AlCo₂Ti (P4/mmm) was studied in MACE-MPA-0 (machine-learned potential), where its bulk modulus equals 180 GPa.
Within LAK, In₇Cu₂Ag₂Au (P2) (at 2 GPa) is found to have a density of states within about 0.4 eV of the Fermi level of 0.340 states/eV per atom.
Within RPBE, hexagonal Na₃Sb (-0.8% biaxial strain in the (0001) plane) (remark: without LO-TO splitting) is found to have a highest zone-center phonon of 195 cm-1.
A free-standing 2D crystal of PtS₂ (+2% biaxial strain in its plane) was studied in HSE06, where its calculated band gap equals 2.54 eV.